[WC] B1 CdO: average DOS within approximately ±0.2 eV of the Fermi level = 0.246 states/eV per atom, average Fermi velocity = 2.324 10⁵ m/s
[PBEsol] AgPd2PtMg4 in R-3m: average DOS within approximately ±0.2 eV of the Fermi level = 0.362 states/eV per atom
[r2SCAN] V4Ti in Fmmm: average DOS within approximately ±0.2 eV of the Fermi level = 1.636 states/eV per atom
[PBEsol] VMg2O3 in P-3m1: average DOS within approximately ±0.2 eV of the Fermi level = 0.286 states/eV per atom
[HSE03] Cu2Ru2Co3 in C2/m: average DOS within approximately ±0.2 eV of the Fermi level = 0.480 states/eV per atom, degree of spin polarisation around E_F = 3.58 %, largest local magnetic moment (spin contribution) = 2.126 μB
[SOGGA] NbTa2Ti3Ge4 in Amm2, under biaxial strain of +1% in the (001) plane: average DOS within approximately ±0.2 eV of the Fermi level = 0.367 states/eV per atom
[HSE06] SnAlNi in F-43m, cell parameters taken from NiAlGe: average DOS within approximately ±0.2 eV of the Fermi level = 0.228 states/eV per atom, largest local magnetic moment (spin contribution) = 0.000 μB
[AM05] Cd3Au2Sc2 in R-3m, under biaxial strain of -3.6% in the (0001) plane: average DOS within approximately ±0.2 eV of the Fermi level = 0.505 states/eV per atom
[mBEEF] Pd5Au in Cmmm: average DOS within approximately ±0.2 eV of the Fermi level = 1.647 states/eV per atom
[PBEsol] CeFeGe2 in Cmcm (remark: doubtful: the average over energy may be far from the value at the Fermi level itself, and can even change the other way): average DOS within approximately ±0.2 eV of the Fermi level = 1.330 states/eV per atom
[MGGAC] Ga2Ti6P in P-62m: average DOS within approximately ±0.2 eV of the Fermi level = 0.725 states/eV per atom
[AM05] RhZnH6 in R-3: average DOS within approximately ±0.2 eV of the Fermi level = 0.105 states/eV per atom